First-principles data

Compound & Space group & System & Method & Remark & Result \\
\hline
InGaZnO4 & P2/m & Cr on Ga's site, Ga and Zn ordered in rows, charge +2, spin 1/2, about Cs symmetry, nucleus: In with 6 O at 2.14 to 2.40 Å, 3.61 Å from the atom with the most spin & HSE06 hybrid DFT & - & ¹¹⁵In nuclear quadrupole coupling constant 253 MHz; asymmetry parameter η 0.44; Voronoi spin population of the atom 0.000 electrons; s-orbital spin population in the atom's PAW sphere 0.001 electrons \\
bixbyite diindium trioxide & - & O-site S, charge +3, spin 1/2, about C1 symmetry, nucleus: In with 5 O at 2.07 to 2.20 Å and 1 S at 2.61 Å, 2.61 Å from the atom with the most spin & HSE06 hybrid DFT & this charge is never the stable one & ¹¹⁵In nuclear quadrupole coupling constant 160 MHz; asymmetry parameter η 0.31; Voronoi spin population of the atom -0.003 electrons; s-orbital spin population in the atom's PAW sphere -0.003 electrons; PAW-sphere p spin population of the atom -0.003 electrons; d-orbital spin population in the atom's PAW sphere 0.001 electrons \\